{"formula": "LuNdO2", "sg": "R-3m", "case": "on the lattice of GdNdO2", "xc": "hybrid DFT (HSE06)", "maximum spin magnetic moment on a single atom [Bohr magnetons]": 3.042}